Computed values

formula, space group, method, remark, mean electron mass [electron masses]
HgMgTe2, "Pmn21, no. 31", AM05, -, 0.05
Hg3PbTe5Zn, "R3m, no. 160", r2SCAN, -, 0.07
CsCuNa4O2Se, "P4/mmm, no. 123", r2SCAN, -, 0.69
Cd4Mg2Se5Te, "Cm, no. 8", PBEsol, -, 0.10
C2SiTi, "P63mc, no. 186", r²SCAN+rVV10, -, 0.39
N4Ta2Zn, "Fd-3m, no. 227", v2-sregTM, -, 0.19
NaLi2LaSb2, P-3m1, PBEsol, doubtful: the gap is so narrow that the bands may be inverted, 0.34
AuS3Sb, "Cmc21, no. 36", HSE06+D3(BJ), doubtful, 0.56